Within PBEsol ΔSCF on r2SCAN+rVV10 geometries, a C atom (in C8H12Pt; bonded to H, 2 C and Pt) of reacted Pt(MeCp)Me3 (split into C9H15Pt (on N and Si) and H (on N)) on bare (0001)-oriented β-Si3N4 surface (areal coverage of 0.67 per square nanometer) (remark: its lab check passed, but had no case like this; the surface is metastable, as it has a lower form; other products may be lower; less sure, as electrons probably drifted into a level that the hole pulls down) is found to have a C 1s core-level binding energy (CLBE, from the surface's pre-adsorption vacuum level, aligned to one measured peak) of 291.30 eV.
An O atom (bonded to 2 In and 1 Ga; 3.44 Å from the defect) at an O vacancy holding one H (charge -1; as H on metal; the missing O was bonded to 1 In and 2 Ga; nearest metals Ga at 1.7 Å, In at 1.8 Å, Ga at 2.2 Å, Ga at 3.2 Å and Ga at 3.3 Å) in amorphous In-Ga oxide (In:Ga = 1:5) was studied in r²SCAN (remark: such values missed their lab check; a learned potential made the glass; metals trap two of the electrons, and in HSE06 such forms are almost never as stable as charge +1; the sign means little, as η is near 1), where its oxygen-17 quadrupolar coupling C_Q equals 4.04 MHz and its quadrupolar asymmetry equals 0.92.
Within PBEsol, Sn diffusion along the Cu(111)/Ti(0001) coincidence interface (4:3 coincidence cell, rotation angle 30°, Ti strained by -0.6% and -0.6%) (remark: the same calculation in r2SCAN missed its lab check; an idealized interface) is found to have an energy of substitutional Sn relative to the lowest-energy Sn configuration there of 0.00 eV and a ΔE(Sn_Cu–V_Cu) vs. the lowest-energy Sn configuration there of 0.32 eV.
Within ωB97M-V//r2SCAN+rVV10, the reaction Sc(CO)* + 3 F* → Sc vacancy + ScF3(CO)(g) at a top Sc atom (originally bonded to 6 F) on ScF3(100) surface at a six-coordinate site (1.62 nm^2 surface supercell) (remark: not checked against measurements; a state may be metastable; includes a rearrangement of the surface; the vacancy's form may be peculiar to r2SCAN+rVV10) is found to have an energy cost of releasing the etch product from the surface into the gas phase of 4.41 eV.